InCr2Te4 (Fd-3m)
functional: DFT-PBEsol
minimum eigenvalue of the electron-phonon resistivity tensor ρe-ph at 300 K: 100.14 μΩ cm
average phonon-limited current spin polarization: -21 %
magnitude of the mean phonon-limited current spin polarization: 21 %
maximum current spin polarization in any direction (electron–phonon scattering only): 21 %